DFT results

HSE06+D3(BJ) gives the H-decorated O dangling bond at an Hf–O–Hf site near the interface of monolayer WSe2 capped with amorphous HfO2 (1.5 Å into the a-HfO2 from interface 1) (remark: one site in one model; shallow levels aren't counted; a lower structure may be missing) an equilibrium defect charge for any Fermi-level position within the band gap of monolayer WSe2 of 0.00 e.